Computed values

Bi$_{2}$SrO$_{4}$ (space group C2/m) / DD-r²SCANH / calculated maximum bandgap in the neighbourhood of the Fermi energy: 4.561 eV / calculated electronic gap between occupied and empty levels: 4.561 eV